r2SCAN gives Ti3Zn2Ga [Cmmm] a field gradient Vzz (Zn) of -5.06 ×10²¹ V/m², a field gradient's asymmetry (Zn) of 0.00, a quadrupole coupling size (Zn) of 14.9 MHz, a highest NQR line (Zn) of 4.48 MHz, a field gradient Vzz (Ga) of -6.76 ×10²¹ V/m² and a field gradient's asymmetry (Ga) of 0.01.
r2SCAN gives Zr4In2N [I4_1/amd] an elastic constant (C11) of 235 GPa, an elastic constant (C12) of 96.2 GPa, an elastic constant (C13) of 74.9 GPa, an elastic constant (C33) of 168 GPa, an elastic constant (C44) of 40.0 GPa and an elastic constant (C66) of 89.8 GPa.